Computed values

Compound & System & Method & Remark & Result \\
\hline
amorphous SiO2 with 4.1 OH per nm², carrying the product of O-H* + Mo(PhEt)2 → O-Mo(PhEt)(PhEt·H)* & reaction Mo(PhEt)(PhEt·H)* + H2 → MoH(PhEt)(PhEt·H)* + H* (with that H on an atom that held the fragment), 1.45 nm² cell & r²SCAN+rVV10 & a product has no bond to the surface, and might desorb; a structure isn't fully relaxed; one patch of a glass that a learned potential made; other bonds change too; the precursor's own reaction is doubtful; the slab has a lower form & bond distance of the new H-O bond in the final state 1.01 Å; bond distance of the new Mo-H bond in the final state 1.73 Å \\
a-WO₃ with 4.1 OH/nm² (W native oxide model) & reaction EtOH → OEt* + H* (by O-H scission; EtOH = ethanol), 1.46 nm² cell & r²SCAN+rVV10 & one patch of a glass that a learned potential made & bond distance of the new H-O bond in the final state 0.98 Å; bond distance of the new O-W bond in the final state 1.85 Å \\
amorphous HfO₂ film surface with an areal OH density of 6.7/nm² & reaction O-H* + MoOF4 → O-MoF4(OH)*, 1.19 nm² cell & r²SCAN+rVV10 & one patch of a glass that a learned potential made; other bonds change too & bond distance of the new H-O bond in the final state 0.97 Å; bond distance of the new Mo-O bond in the final state 1.74 Å \\